DFT results

1. CaYCu4Si4 (space group P4/mmm), (001) surface, ending in half a plane of Ca over Si: DFT-r2SCAN out-of-plane displacement of outer calcium atoms (positive away from the slab centre) -0.27 Å
2. Ga2 S4 Te1 (space group I4/m, tetragonal), fluorine-on-sulfur substitution, in the growth that favours it most: r2SCAN+rVV10 with HSE06 band edges (remark: further charges may be stable) E_form at the VBM (q = +1) 0.44 eV, E_form at the VBM (q = 0) 1.95 eV, E_form at the VBM (q = -1) 3.00 eV